* Si0.5Ge0.5(100) with Si–OH and Ge–H on every dimer, alternating sides along the dimer row, F atom (in F6Mo; bonded to Mo; accepting an H bond from O; one of 5 alike) of reacted MoF6 (split into F5Mo (on Ge) and F (on Si)), adsorbate coverage of 0.82 per nm²: r2SCAN ΔSCF on r2SCAN+rVV10 geometries (remark: its lab check passed, but had no case like this; one random arrangement of the alloy; other products may be lower; less sure, as electrons probably drifted into a level that the hole pulls down) binding energy E_b of the fluorine 1s level with respect to the vacuum level of the surface without adsorbates (calibrated to one measured line) 688.88 eV
* bare m-HfO2(-111) surface, F atom (bonded to Hf of the surface) of reacted CF2 (split into CF (on Hf and O) and F (on Hf)), adsorbate coverage of 0.76 per nm²: PBEsol ΔSCF on r2SCAN+rVV10 geometries (remark: its lab check passed, but had no case like this; other products may be lower) binding energy E_b of the fluorine 1s level with respect to the vacuum level of the surface without adsorbates (calibrated to one measured line) 688.99 eV
* clean W(110), F atom (in CF; bonded to C) of reacted CF2 (split into CF (on W) and F (on W)), adsorbate coverage of 0.88 per nm²: PBEsol ΔSCF on r2SCAN+rVV10 geometries (remark: its lab check passed, but had no case like this; other products may be lower) E_B(F 1s) (E_F = 0, calibrated to one experimental line) 685.22 eV
* hydroxyl-covered monoclinic ZrO2(-111) with a bridging OH density of 4.5 × 10¹⁴ cm⁻², F atom (bonded to C; accepting an H bond from O; one of 3 alike) of intact adsorbed hexafluorobutadiene, adsorbate coverage of 0.75 per nm²: r2SCAN ΔSCF on r2SCAN+rVV10 geometries (remark: its lab check passed, but had no case like this; less sure, as electrons probably drifted into a level that the hole pulls down) binding energy E_b of the fluorine 1s level with respect to the vacuum level of the surface without adsorbates (calibrated to one measured line) 691.47 eV